Simulation summary

With r2SCAN, we obtain for ordered In0.5Al0.5P (space group No. 122) a net spin moment of 0.00 μB/atom.
With r2SCAN, we obtain for Y6Ir17 (space group No. 187) a net spin moment of 0.00 μB/atom.